Computed values

Co₄Fe₃Ge (P4/nmm) by r²SCAN → volume per atom 11.5 Å3/atom
CdAg₂SiSeS₃ (P1) by TASK → theoretical Eg,dir^TASK − Eg,fund^TASK 0.23 eV